Calculated properties

## baddeleyite-type HfO<sub>2</sub>, Ti replacing Hf (Ti<sub>Hf</sub>), charge -2, spin 1, about C1 symmetry, nucleus: Hf with 7 O at 2.06 to 2.25 Å, 4.02 Å from the atom with the most spin
HSE06 results
site spin magnetisation (Voronoi-cell integration): 0.004 electrons
integrated d spin density inside the atomic PAW sphere: 0.004 electrons

## amorphous In-Ga-Zn oxide (In:Ga:Zn = 2:1:1), In atom (bonded to 5 O at 2.05 to 2.29 Å), defect-free, quenched sample 3
LAK on r²SCAN geometries results
remark: such values missed their lab check, which had only other elements; a learned potential made the glass
C_Q(¹¹⁵In): 168 MHz

## α-quartz SiO<sub>2</sub>, Gd replacing Si (Gd<sub>Si</sub>)
G0W0 from r²SCAN + r²SCAN relaxation energies results
remark: a charge may not be stable; an unsure finite-size correction; the carriers may be the host's own; the host's gap may be too narrow; the carriers probably lie mostly on the host's atoms; not converged with the cell's size; not checked against measurements; 4f levels left out
triple donor level (3+/2+) above E<sub>v</sub>: 1.40 eV

## a-InGaZnO (In:Ga:Zn = 3:1:1), O atom (neighbours Ga at 1.82 Å (which has 5 O), Zn at 1.93 Å (4 O), In at 2.11 Å (5 O); 2.78 Å from the defect) at an O vacancy (charge +2; the missing O was bonded to 2 In and 1 Zn; nearest metals In at 2.6 Å, In at 2.6 Å, Zn at 2.9 Å, Ga at 3.1 Å and In at 3.5 Å)
r2SCAN results
remark: not checked against measurements; a learned potential made the glass; includes a lasting rearrangement of the glass; without the cell's charged background, about 0.2 eV higher per unit of positive charge; with the core hole its sign may differ
initial-state O 1s binding energy relative to the average for oxygen in the defect-free film: -0.43 eV
initial-state O 1s core-level binding energy shift relative to the same atom in the defect-free structure: -0.74 eV

## amorphous indium zinc oxide with an atomic In:Zn ratio of 1:2, Zn atom (bonded to 4 O; 3.97 Å from the defect) at an O vacancy holding two H (charge +2; as one H on metal and a hydroxyl; the missing O was bonded to 2 In and 2 Zn; nearest metals Zn at 1.9 Å, In at 2.0 Å, In at 2.3 Å, Zn at 3.0 Å and Zn at 3.5 Å)
r2SCAN results
remark: such values missed their lab check; a learned potential made the glass
⁶⁷Zn C_Q: 16.1 MHz
electric field gradient asymmetry parameter: 0.62

## gas-phase reaction CoCp(CO) + Si(OH)(OSiH3)3 → CoH(OSi(OSiH3)3)Cp(CO), second reactant: a molecular model of a lone silanol; surface modeled: silica
PBE0-D3(BJ)//ωB97X-D3(BJ) results
remark: not checked against measurements
activation enthalpy at 298 K relative to the separated reactants on the singlet surface: 85.6 kJ mol⁻¹

## cubic BAs in F-43m, vacancy of B, net spin 3 μB at charge 0 and 2 μB at charge -1
HSE06 results
remark: the spin is unsure; from an extrapolated curve; such barriers missed their lab check, and real ones can be far lower
ΔE<sub>b</sub> for electron capture, q = 0 (classical, from potential energy curves along the configuration coordinate): 2.01 eV
classical h⁺ capture barrier (CCD curve crossing, q<sub>initial</sub> = -1): 0.58 eV

## SiO<sub>2</sub>/Si<sub>0.75</sub>Ge<sub>0.25</sub>(110) system with the in-plane lattice parameter fixed to that of Si, Si atom (bonded to 1 O at 1.88 Å and 3 Si at 2.33 to 2.37 Å; 2.5 Å from the defect's centre; 0.7 Å into the Si0.75Ge0.25 from the interface) at interstitial H (charge +1; 1.3 Å into the amorphous SiO2 from the interface) in a stack
r²SCAN ΔSCF on HSE06 geometries results
remark: atoms' shifts narrowly missed their lab check; one small model of the interface; the frozen core made Si's shifts 12% too large in test molecules
change in the same atom's Si 2p binding energy on introducing the defect: 0.66 eV

## diamond-cubic Ge in Fd-3m, P at a substitutional site (P<sub>Ge</sub>), charge +1
PBEsol results
remark: the host's gap nearly or wholly closes in this functional
isotropic on-site force constant of P: 10.1 eV/Å²

## Mo adsorbed on free-standing single-layer 2H-MoS<sub>2</sub>
dielectric-dependent range-separated hybrid r²SCAN results
remark: the same atoms are lower as another defect; such values missed their lab check
donor level (1+/0) above E<sub>v</sub>: 1.71 eV
donor level (1+/0) below E<sub>c</sub>: 1.04 eV
defect level ε(+1/0) with respect to the vacuum level: -4.95 eV
acceptor level (0/1-) above E<sub>v</sub>: 2.55 eV
acceptor level (0/1-) below E<sub>c</sub>: 0.21 eV
defect level ε(0/-1) with respect to the vacuum level: -4.11 eV

## the gas-phase dissociative electron attachment e⁻ + Mo(NH2) → Mo⁻ + NH2
r²SCAN-D4//ωB97X-D3(BJ) results
remark: not checked against measurements; a structure keeps a stray imaginary mode
thermochemical onset at 0 K: 2.27 eV

## aqueous cleavage of the Si-Cl bond of Si(OSiH3)(OH)2-Cl (a cluster model of SiO2 with leftover Cl) by HF, 3 further explicit waters, etchant at 1 mol/L, associative path
ωB97M-V/C-PCM//B3LYP-D4 results
remark: this method missed its lab check
ΔG‡(25 °C, largest rise from reactants or any earlier minimum): 47.7 kJ mol⁻¹
log10 of the per-bond transition state theory rate in s⁻¹ at 25 °C in 1 M etchant: 4.4